Simulation summary

Formula  System  Theory  Remark  Long-range diffusion barrier relative to the most stable site, q = +2 [eV]
O-vacancy defect in low-density a-InGaZnO₄ (4.75 g cm⁻³)  mean over samples  HISS  a learned potential made the glass; not checked against measurements  1.76
V_O in amorphous In-Ga-O (In:Ga = 3:1 at. ratio)  180-atom sample no. 8  HSE06 (relaxed in HSE06)  a learned potential made the glass; not checked against measurements; the highest saddle's energy is only estimated; corrected for the glass's own relaxation  1.67